Computed values

Q: What does r²SCAN+rVV10//rev-vdW-DF2 give for the reaction acac* + O* → CH3C(O)CC(CH3)O* + OH* on Ir(211) (acac: acetylacetonate) (remark: not checked against measurements)?
A: The reaction energy at infinite separation of the adsorbed species is -0.12 eV.

Q: What does rev-vdW-DF2 give for the surface reaction CH₃C(C)CCH₃* + O* ⟶ CH₃C(C)CCH₂* + OH* on the Ru(0001) slab (remark: not checked against measurements)?
A: The reaction energy at infinite separation of the adsorbed species is 0.40 eV.

Task: estimate the r²SCAN+rVV10 result for the reaction O-H* + Mo(PhEt)2 → O-Mo(PhEt)(PhEt·H)* (Mo(PhEt)2 = bis(ethylbenzene)molybdenum) at a full inhibitor layer of bis(dimethylamino)dimethylsilane (bound by SiMe2(NMe2)2 + H* → SiC4H12N* + C2H7N; 2.1 per nm²), less one molecule per cell, on non-crystalline SiO₂ with 4.1 surface OH groups per square nanometer (1.45 nm² cell) (remark: not checked against measurements; one patch of a glass that a learned potential made; the reference layer relaxed to a lower form; the slab has a lower form).
Answer: ΔE, separated reactants → adsorbed products -0.13 eV

Task: estimate the r²SCAN+rVV10 result for the etch step (*Ge)2SiF2 → the surface without it + SiF2(g) (SiF2 leaving; once the site has reacted with 1 F2; Ge in place of three of the site's Si neighbours) on Si(100)-(2×1) slab fully F-capped at the dimers, one F per dimer atom (1.18 nm² cell) (remark: not checked against measurements).
Answer: reaction energy with the products still adsorbed 2.55 eV

Q: What does optB88-vdW//rev-vdW-DF2 give for the reaction SiH3CH3* → CH3* + SiH3* on Si/Ti-terminated Ti5Si3(0001) (remark: not checked against measurements; the program warned about an electronic state)?
A: The reaction energy at infinite separation of the adsorbed species is -0.57 eV.

Q: What does HSE06-D3(BJ)//r²SCAN+rVV10 give for the reaction N-H* + SiH2I2 → N-SiH2I* + HI on amorphous Si₃N₄ film surface with NH₂ and NH site densities of 4.3 and 4.3 nm⁻², respectively (1.16 nm² cell) (remark: not checked against measurements; its edge-sharing tetrahedra may be unusually reactive; one patch of a glass that a learned potential made; the slab has a lower form)?
A: The reaction energy from the separated reactants to the separated products is -0.43 eV.

Q: What does rev-vdW-DF2 give for the loss of one F atom from adsorbed SiF(CH₃)₃ to the Mo(110) surface, leaving Si(CH₃)₃* and F* (remark: not checked against measurements)?
A: The reaction energy at infinite separation of the adsorbed species is -0.56 eV.

Task: estimate the r²SCAN+rVV10 result for the reaction MoO2Cl2 → MoO2Cl* + Cl* at a full inhibitor layer of 3-hexyne (bound by hexyne → C6H9* + ½ H2; 2.7 per nm²), less one molecule per cell, on clean (111) surface of copper (1.48 nm² cell) (remark: not checked against measurements; the inhibitors move aside, over an unknown barrier).
Answer: ΔE, separated reactants → adsorbed products -2.18 eV

Q: What does RPBE//rev-vdW-DF2 give for the decomposition of Hf(N(CH₃)₂)2* to Hf(N(CH₃)₂)* and N(CH₃)₂* on the Hf/N-terminated (100) surface of HfN (remark: this method puts whole depositions too far uphill; the program warned about an electronic state)?
A: The reaction energy at infinite separation of the adsorbed species is 0.97 eV.

Q: What does rev-vdW-DF2 give for the reaction Al(N(CH3)2)2* → Al(N(CH3)2)* + N(CH3)2* on Al/Sc-terminated Al3Sc(111) (remark: this method puts whole depositions too far uphill)?
A: The reaction energy at infinite separation of the adsorbed species is 0.39 eV.

Q: What does rev-vdW-DF2 give for B2(a) → 2 B(a), RhAl(110), Al/Rh termination (remark: not checked against measurements)?
A: The reaction energy at infinite separation of the adsorbed species is -0.50 eV.

Q: What does optB88-vdW//rev-vdW-DF2 give for the reaction Ti(CH3CH(CH3)O)N* → TiN* + CH3CH(CH3)O* on N/Ti-terminated TiN(100) (remark: this method puts whole depositions too far uphill)?
A: The reaction energy at infinite separation of the adsorbed species is 1.17 eV.

Task: estimate the rev-vdW-DF2 result for AlI* + H* → Al* + HI* on Al/Co-terminated CoAl(110) (remark: this method puts whole depositions too far uphill).
Answer: reaction energy at infinite separation of the adsorbed species 2.10 eV

Q: What does HSE06-D3(BJ)//r²SCAN+rVV10 give for the ligand transfer F* + AlCl3 → Cl* + AlFCl2, which hands Cl to a top Hf atom (originally bonded to 5 F and 3 O) on fluorinated (1̄11) facet of m-HfO₂ carrying 18.3 F per square nanometre (1.31 nm² cell) (remark: not checked against measurements; other bonds change too; the starting site has a lower form; the surface is metastable, as it has a lower form)?
A: The reaction energy from the separated reactants to the separated products is 0.12 eV.

Task: estimate the ωB97M-V//r²SCAN+rVV10 result for the ligand transfer O* + MoF6 → O-MoF5* + F*, which hands F to a top Al atom (originally bonded to 3 O) on clean (0001) facet of α-Al₂O₃ (1.37 nm² cell) (remark: not checked against measurements; other bonds change too).
Answer: reaction energy ΔEr from the isolated reactants to the product -4.31 eV

Q: What does RPBE//rev-vdW-DF2 give for the reaction Ta(NH2)Cl3* → Ta(NH)Cl3* + H* on N-terminated ε-TaN(10-11) (remark: this method puts whole depositions too far uphill)?
A: The reaction energy at infinite separation of the adsorbed species is -1.23 eV.

Task: estimate the RPBE//rev-vdW-DF2 result for the loss of one H atom from adsorbed CH₃NHCH₂ to the Co(0001) surface, leaving CH₃NHCH* and H* (remark: not checked against measurements).
Answer: reaction energy at infinite separation of the adsorbed species -0.01 eV

Task: estimate the optB88-vdW//r²SCAN+rVV10 result for the reaction [C4H10O3P]H* + Hf(NMe2)4 → [C4H10O3P]Hf(NMe2)3* + HNMe2 (Hf(NMe2)4 = tetrakis(dimethylamido)hafnium) at a full inhibitor layer of butylphosphonic acid (bound by BuPO3H2 + OH* → PC4H10O3* + H2O; 4.5 per nm²), less one molecule per cell, on hydroxylated monoclinic ZrO₂(1̄11) with 4.5 bridging OH nm⁻² (1.33 nm² cell) (remark: not checked against measurements; a chelated product may be lower; the reference layer relaxed to a lower form).
Answer: ΔE, separated reactants → adsorbed products -2.16 eV and reaction energy from the separated reactants to the separated products -1.30 eV

Q: What does r²SCAN+rVV10 give for the reaction [C5H14NSi]* + HfCp2Cl2 → Cl* + [C5H14NSi]Hf(C5H5)2Cl* (HfCp2Cl2 = dichlorobis(cyclopentadienyl)hafnium) at a full inhibitor layer of (dimethylamino)trimethylsilane (bound by SiMe3(NMe2) → SiC5H14N* + ½ H2; 2.0 per nm²) on clean (110) surface of tungsten (1.48 nm² cell) (remark: not checked against measurements)?
A: The ΔE, separated reactants → adsorbed products is 0.21 eV.

Task: estimate the r²SCAN+rVV10 result for the reaction Si-CH3 + HCl → Si-Cl + CH4 of one molecule with one Si-CH3 bond in organosilicate glass (SiCOH) with one methyl group to three Si (modelled as Si30C10O55H30) (at one 1.84 Å bond picked for a low product, with the attacked Si bonded to 3 O and 1 C, and the leaving C to 3 H and 1 Si at angles of 111°, 111° and 111° to the bond) (remark: this method missed its lab check on reaction energies; the glass is a bond-switching model).
Answer: reaction energy (relative to the gas-phase molecule and pristine glass, by-product in the gas phase, negative if exothermic) -1.03 eV

Q: What does rev-vdW-DF2 give for the reaction Al(C2H5)(Cp)* → Al(Cp)* + C2H5* on Al-terminated γ-TiAl(110) (remark: this method puts whole depositions too far uphill)?
A: The reaction energy at infinite separation of the adsorbed species is -0.01 eV.

Q: What does RPBE//r²SCAN+rVV10 give for the etch step HBr(g) → Br (on 2 Ru) + H (on 2 Ru) (HBr breaking its H-Br bond) on clean RuAl(110) (1.00 nm² cell) (remark: not checked against measurements; a state may be no true minimum; its electronic state is in doubt; r2SCAN+rVV10's magnetism here may be an artefact)?
A: The reaction energy ΔEr from the isolated reactants to the product is -1.84 eV.

Task: estimate the r²SCAN+rVV10//rev-vdW-DF2 result for the reaction AlH(CH3)2F* → Al(CH3)2F* + H* on Al-terminated Al3Ta(110) (remark: this method puts whole depositions too far uphill).
Answer: reaction energy at infinite separation of the adsorbed species 0.11 eV

Q: What does r²SCAN+rVV10 give for the reaction H* + H* → H2(g) (recombinative desorption) at the two atoms of one dimer (Si-H and Ge-H) on (001)-(2×1) surface of Si, clean away from the reaction site (2.36 nm² cell) (remark: not checked against measurements; other bonds change too; the surface rearranged as it relaxed)?
A: The reaction energy including product desorption is 1.66 eV, the ΔEr to the adsorbed product state, prior to desorption is 1.59 eV and the E_des (product) is 0.07 eV.

Q: What does r²SCAN+rVV10//rev-vdW-DF2 give for the reaction of adsorbed HF with adsorbed O to give adsorbed OH and adsorbed F on the Si-terminated (112) surface of tetragonal WSi₂ (remark: not checked against measurements; the surface itself rearranges)?
A: The reaction energy at infinite separation of the adsorbed species is -2.10 eV.

Q: What does RPBE//rev-vdW-DF2 give for the reaction Rh(Cp)* → Rh(cyclo[CCHCHCHCH])* + H* on Rh(111) (remark: this method puts whole depositions too far uphill)?
A: The reaction energy at infinite separation of the adsorbed species is 0.65 eV.